Calculated properties

CaCo2Ga2 (P4/nmm); DFT (r2SCAN); resistivity times mean free path along worst axis 87.0 ×10⁻¹⁶ Ω m²
As₃CuLa₂Ni₄ (P-4m2, No. 115); DFT (r2SCAN); resistivity times mean free path along worst axis 57.6 ×10⁻¹⁶ Ω m²
PrZn₂ (Imma, No. 74); DFT (r2SCAN); resistivity times mean free path along worst axis 14.6 ×10⁻¹⁶ Ω m²
CuPbTb (P6₃mc, No. 186); DFT (r2SCAN); resistivity times mean free path along worst axis 134 ×10⁻¹⁶ Ω m²
AgLa₅Te₄ (Immm, No. 71); r2SCAN+rVV10; resistivity times mean free path along worst axis 71.5 ×10⁻¹⁶ Ω m²
In₅Te (Cmmm, No. 65); DFT (r2SCAN); resistivity times mean free path along worst axis 15.3 ×10⁻¹⁶ Ω m²
SrMgPd (Pnma); DFT (r2SCAN); resistivity times mean free path along worst axis 25.1 ×10⁻¹⁶ Ω m²
AlCo₂Ir₂Mn₂Si (P-4m2, No. 115); DFT (r2SCAN); resistivity times mean free path along worst axis 20.4 ×10⁻¹⁶ Ω m²; spin polarisation of current 89 %
YSc2Ag (Pnma); DFT (r2SCAN); resistivity times mean free path along worst axis 75.1 ×10⁻¹⁶ Ω m²
Ca₂Sn₄Y₃ (P2₁/c, No. 14); DFT (r2SCAN); resistivity times mean free path along worst axis 168 ×10⁻¹⁶ Ω m²; spin polarisation of current 84 %
Pt₇Rh₄W (P-1, No. 2); DFT (r2SCAN); resistivity times mean free path along worst axis 10.0 ×10⁻¹⁶ Ω m²
C₃Ge₃Ti₂V₄ (C2/c, No. 15); DFT (r2SCAN); resistivity times mean free path along worst axis 29.5 ×10⁻¹⁶ Ω m²
Mo₅Nb₂V₅ (C2/m, No. 12); DFT (r2SCAN); resistivity times mean free path along worst axis 10.3 ×10⁻¹⁶ Ω m²; spin polarisation of current 21 %
As₃Co₄P (Pm, No. 6); DFT (r2SCAN); resistivity times mean free path along worst axis 25.0 ×10⁻¹⁶ Ω m²; spin polarisation of current 26 %
CoRuSe₂ (P-4m2, No. 115); r2SCAN+rVV10; resistivity times mean free path along worst axis 159 ×10⁻¹⁶ Ω m²
Au₂Cu₅Pd₂ (C2/m, No. 12); DFT (r2SCAN); resistivity times mean free path along worst axis 11.6 ×10⁻¹⁶ Ω m²
BiNi₂Te (Pbcm, No. 57); DFT (r2SCAN); resistivity times mean free path along worst axis 16.2 ×10⁻¹⁶ Ω m²
Ge₂InLiYb₂ (Pnma, No. 62); DFT (r2SCAN); resistivity times mean free path along worst axis 377 ×10⁻¹⁶ Ω m²
YRuZn2 (Pnma); DFT (r2SCAN); resistivity times mean free path along worst axis 33.7 ×10⁻¹⁶ Ω m²
CuNi₂Pt₂ (Immm, No. 71); DFT (r2SCAN); resistivity times mean free path along worst axis 12.0 ×10⁻¹⁶ Ω m²; spin polarisation of current 30 %
Sc8Au2C3N3 (P-3m1); DFT (r2SCAN); resistivity times mean free path along worst axis 323 ×10⁻¹⁶ Ω m²
WCrAl2 (P4mm); DFT (r2SCAN); resistivity times mean free path along worst axis 34.9 ×10⁻¹⁶ Ω m²
La₄S₈ScY₃ (R-3m, No. 166); DFT (r2SCAN); resistivity times mean free path along worst axis 14.6 ×10⁻¹⁶ Ω m²
As₃P₂Sc₆Sn (C2/m, No. 12); DFT (r2SCAN); resistivity times mean free path along worst axis 57.7 ×10⁻¹⁶ Ω m²
As₂BHf₆ (P-62m, No. 189); DFT (r2SCAN); resistivity times mean free path along worst axis 109 ×10⁻¹⁶ Ω m²
LaSc (Cmcm, No. 63); DFT (r2SCAN); resistivity times mean free path along worst axis 101 ×10⁻¹⁶ Ω m²
CoFe₆Rh (Cmmm, No. 65); DFT (r2SCAN); resistivity times mean free path along worst axis 14.0 ×10⁻¹⁶ Ω m²; spin polarisation of current 63 %
Rh₅Si₄Sr₂ (Fmmm, No. 69); DFT (r2SCAN); resistivity times mean free path along worst axis 30.8 ×10⁻¹⁶ Ω m²
AgSi₂SrZn (I-4m2, No. 119); DFT (r2SCAN); resistivity times mean free path along worst axis 21.2 ×10⁻¹⁶ Ω m²
Ge₂NiZr₃ (Pnma, No. 62); DFT (r2SCAN); resistivity times mean free path along worst axis 42.6 ×10⁻¹⁶ Ω m²
SrLaNi2 (Amm2); DFT (r2SCAN); resistivity times mean free path along worst axis 29.3 ×10⁻¹⁶ Ω m²
Ge₂Pt₃Sn₂ (C2/m, No. 12); DFT (r2SCAN); resistivity times mean free path along worst axis 24.3 ×10⁻¹⁶ Ω m²